DFT results

Compound  Symmetry  Case  Method  Result
ordered Sn₀.₁₂₅Si₀.₃₇₅Ge₀.₅  R3m  -  DFT-PBEsol  density of states within about 0.2 eV of the Fermi level 0.078 states/eV per atom
HfNb₂Si₂C₅  R3m  -  r²SCAN-L  density of states within about 0.2 eV of the Fermi level 0.371 states/eV per atom
2H-TaS₂  -  -  rVV10  density of states within about 0.2 eV of the Fermi level 0.828 states/eV per atom
B19 MoRh  -  +3% [100]/[001] shear strain  DFT (LDA)  density of states within about 0.2 eV of the Fermi level 0.756 states/eV per atom; mean Fermi velocity 4.973 10⁵ m/s; energy relative to the unstrained cell 5.704 meV/atom; shear stress 4.318 GPa
alpha-Sn  Fd3̄m  under uniaxial strain of -1% in the [110] direction  DFT (LDA)  density of states within about 0.2 eV of the Fermi level 0.087 states/eV per atom
Sc₂RuPd  P4/mmm  -  hybrid DFT (HSE06)  density of states within about 0.2 eV of the Fermi level 0.213 states/eV per atom; shear modulus (Hill average) 70.61 GPa; Young's modulus (Hill average) 180.6 GPa; elastic constant C11 265.2 GPa; elastic constant C12 74.52 GPa; elastic constant C13 73.94 GPa
BaSrZn2SiSn  P3m1  -  DFT (r2SCAN)  density of states within about 0.2 eV of the Fermi level 0.239 states/eV per atom; resistivity times mean free path, ρλ (mean over directions) 55.66 10⁻¹⁶ Ω m²; resistivity times mean free path, ρλ (in the basal plane) 41.37 10⁻¹⁶ Ω m²
ZnNS₃  C2/m  -  optB86b-vdW  density of states within about 0.2 eV of the Fermi level 0.174 states/eV per atom